First-principles data

- W3Ti (space group Cmmm): WC DOS near E_F (about ±0.2 eV) 0.768 states/eV per atom, avg. Fermi velocity v_F 4.728 10⁵ m/s
- L12-ordered Au3Cu: DFT-r2SCAN (remark: without LO-TO splitting) highest phonon wavenumber at q = 0 (without LO–TO splitting) 158 cm^-1
- Pb2Si6C7Ge (space group P3m1), -1.2% biaxial strain in the (0001) plane: GFN1-xTB (tight binding) calculated band-gap energy 0.00 eV
- trigonal silver scandium oxide (AgScO2) (space group #156): DFT (LDA) (remark: doubtful: the cell is unstable against strain in DFT) stiffness matrix element C11 148.7 GPa, stiffness matrix element C12 116.8 GPa, stiffness matrix element C13 87.45 GPa, stiffness matrix element C33 148.8 GPa, stiffness matrix element C44 -40.68 GPa
- cubic lithium manganese sulfide (LiMn2S4) (space group #227), -2.25% uniaxial deformation along [110], cell otherwise fixed: DFT-PBE (remark: doubtful) DOS near E_F (about ±0.4 eV) 0.467 states/eV per atom, spin polarization ratio near the Fermi energy -71.77 %
- Cs2LiGaH4F2 (space group C2/m): GLLB-SC effective mass of electrons 0.68 m_e
- monoclinic Co3Pd2Ni3 intermetallic (space group #6), ε_biax = +2% in the (001) plane: DFT-PBE maximum distance from Ni to its first-shell neighbors 2.766 Å, lattice strain Δd/d_0 of the (001) planes -1.530 %
- SbB7N8 (space group P-6m2): PBE+D3(BJ) atomic volume 10.7 Å3/atom